Computed values

## In2GeTe (space group I-42d)
r2SCAN+rVV10 results
mean atomic volume: 32.2 A^3/atom

## c-BN
r2SCAN, for one domain at 0 K results
absolute c-axis piezoelectric strain coefficient d33: 0.0 pC/N